DFT results

When Ge$_{2}$Si$_{3}$ (space group C2/m, no. 12) is calculated with r2SCAN, the shortest distance from Si to its first shell of neighbours is 2.354 Å and the longest distance from Si to its first shell of neighbours is 2.405 Å. We ran r2SCAN on SnGe$_{2}$Si$_{3}$N$_{8}$ (space group Pm, no. 6) and found that its shortest distance from Si to its first shell of neighbours is 1.724 Å and its longest distance from Si to its first shell of neighbours is 1.806 Å. When Ta$_{3}$Si$_{3}$C$_{5}$ (space group Cm, no. 8) is calculated with PBEsol, the shortest distance from Si to its first shell of neighbours is 1.807 Å and the longest distance from Si to its first shell of neighbours is 2.117 Å. We ran r2SCAN on GeCSi$_{6}$ (space group Cm, no. 8) and found that its shortest distance from Si to its first shell of neighbours is 1.928 Å and its longest distance from Si to its first shell of neighbours is 2.454 Å. When GeSi$_{3}$ (space group P2/m, no. 10) is calculated with r2SCAN, the shortest distance from Si to its first shell of neighbours is 2.346 Å and the longest distance from Si to its first shell of neighbours is 2.394 Å. We ran PBE on PdNi7Si8 (space group Pm) and found that its shortest distance from Si to its first shell of neighbours is 2.254 Å and its longest distance from Si to its first shell of neighbours is 2.789 Å. When SnSi$_{3}$O$_{8}$ (space group C2/m, no. 12) is calculated with PBE, the shortest distance from Si to its first shell of neighbours is 1.773 Å and the longest distance from Si to its first shell of neighbours is 1.908 Å. We ran PBE on GeSi$_{5}$N$_{8}$ (space group Pm, no. 6) and found that its shortest distance from Si to its first shell of neighbours is 1.725 Å and its longest distance from Si to its first shell of neighbours is 1.767 Å. When SnSiSe$_{4}$ (space group C2, no. 5) is calculated with PBEsol, the shortest distance from Si to its first shell of neighbours is 2.267 Å and the longest distance from Si to its first shell of neighbours is 2.302 Å. When Pt$_{8}$GeSi$_{3}$ (space group P2/m, no. 10) is calculated with PBEsol, the shortest distance from Si to its first shell of neighbours is 2.435 Å and the longest distance from Si to its first shell of neighbours is 2.479 Å. When W$_{3}$Ge$_{2}$Si$_{4}$ (space group Cm, no. 8) is calculated with r2SCAN, the shortest distance from Si to its first shell of neighbours is 2.589 Å and the longest distance from Si to its first shell of neighbours is 2.708 Å. We ran PBE on CoRu3Si4 (space group Pm) and found that its shortest distance from Si to its first shell of neighbours is 2.350 Å and its longest distance from Si to its first shell of neighbours is 2.959 Å. We ran r2SCAN on Ti4PtNi3Si4 (space group Pm) and found that its shortest distance from Si to its first shell of neighbours is 2.263 Å and its longest distance from Si to its first shell of neighbours is 2.687 Å. When Si$_{3}$Ge$_{5}$ (space group Cm, no. 8) is calculated with r2SCAN, the shortest distance from Si to its first shell of neighbours is 2.381 Å and the longest distance from Si to its first shell of neighbours is 2.423 Å. We ran PBE on PdNi$_{3}$Ge$_{2}$Si$_{2}$ (space group Pm, no. 6) and found that its shortest distance from Si to its first shell of neighbours is 2.324 Å and its longest distance from Si to its first shell of neighbours is 2.866 Å. When SnGeSi$_{2}$O$_{8}$ (space group Pm, no. 6) is calculated with PBEsol, the shortest distance from Si to its first shell of neighbours is 1.780 Å and the longest distance from Si to its first shell of neighbours is 1.856 Å. When Ge$_{3}$Si (space group Cm, no. 8) is calculated with PBE, the shortest distance from Si to its first shell of neighbours is 2.383 Å and the longest distance from Si to its first shell of neighbours is 2.442 Å. When GeSiO$_{4}$ (space group C2, no. 5) is calculated with PBEsol, the shortest distance from Si to its first shell of neighbours is 1.610 Å and the longest distance from Si to its first shell of neighbours is 1.634 Å. We ran PBE on CoNiSi$_{4}$ (space group C2/m, no. 12) and found that its shortest distance from Si to its first shell of neighbours is 2.304 Å and its longest distance from Si to its first shell of neighbours is 2.732 Å. We ran PBE on WSiC2 (space group Pm) and found that its shortest distance from Si to its first shell of neighbours is 1.843 Å and its longest distance from Si to its first shell of neighbours is 1.991 Å. We ran r2SCAN on ZrTiSi$_{4}$ (space group C2/m, no. 12) and found that its shortest distance from Si to its first shell of neighbours is 2.333 Å and its longest distance from Si to its first shell of neighbours is 2.897 Å. When Ge$_{3}$Si$_{7}$ (space group Cm, no. 8) is calculated with LDA, the shortest distance from Si to its first shell of neighbours is 2.336 Å and the longest distance from Si to its first shell of neighbours is 2.382 Å. When Hf$_{2}$ZrSiO$_{8}$ (space group Cm, no. 8) is calculated with PBE, the shortest distance from Si to its first shell of neighbours is 1.695 Å and the longest distance from Si to its first shell of neighbours is 1.842 Å. When SnSi3C2Ge2 (space group Cm) is calculated with PBE, the shortest distance from Si to its first shell of neighbours is 1.883 Å and the longest distance from Si to its first shell of neighbours is 2.080 Å. When Ni4Si3Ge (space group Pm) is calculated with PBE, the shortest distance from Si to its first shell of neighbours is 2.281 Å and the longest distance from Si to its first shell of neighbours is 2.745 Å. When ZrTi$_{6}$PtSi$_{8}$ (space group Pm, no. 6) is calculated with r2SCAN, the shortest distance from Si to its first shell of neighbours is 2.402 Å and the longest distance from Si to its first shell of neighbours is 3.209 Å. We ran PBEsol on Si$_{6}$C$_{5}$Ge (space group Cm, no. 8) and found that its shortest distance from Si to its first shell of neighbours is 1.853 Å and its longest distance from Si to its first shell of neighbours is 2.259 Å. When HfZrTi2Si8 (space group Cm) is calculated with PBE, the shortest distance from Si to its first shell of neighbours is 2.407 Å and the longest distance from Si to its first shell of neighbours is 2.805 Å. When Ge$_{3}$SiO$_{8}$ (space group C2, no. 5) is calculated with r2SCAN, the shortest distance from Si to its first shell of neighbours is 1.622 Å and the longest distance from Si to its first shell of neighbours is 1.623 Å. We ran PBE on HfSi$_{2}$N$_{4}$ (space group Cc, no. 9) and found that its shortest distance from Si to its first shell of neighbours is 1.676 Å and its longest distance from Si to its first shell of neighbours is 1.921 Å. When Si$_{7}$C$_{6}$Ge (space group Cm, no. 8) is calculated with r2SCAN, the shortest distance from Si to its first shell of neighbours is 1.846 Å and the longest distance from Si to its first shell of neighbours is 2.247 Å. When Ti$_{2}$PdNiSi$_{4}$ (space group Pm, no. 6) is calculated with PBEsol, the shortest distance from Si to its first shell of neighbours is 2.358 Å and the longest distance from Si to its first shell of neighbours is 2.906 Å.